Computed values

With r2SCAN+rVV10, we obtain for the (100) surface of Li2CaGeSe4 (space group I-42m) an ionization potential of 6.5 eV.